First-principles data

1. (110)-oriented ZrNiCuAl surface in F-43m, 4.3 Å film: mTASK IP 3.57 eV
2. MoCoNi2Si5 in I-4m2, (100) surface, 3.8 Å film: vdW-DF2 density of states within about 0.2 eV of the Fermi energy 0.941 states/eV per atom
3. InPd4Sb3 in Imm2: PET-MAD-S 1.6 (machine-learned potential) ΔEf -0.47 eV per atom
4. (110)-oriented CsLiSeO4 surface in F-43m, 11.5 Å film: r2SCAN+rVV10 electron affinity χ 2.01 eV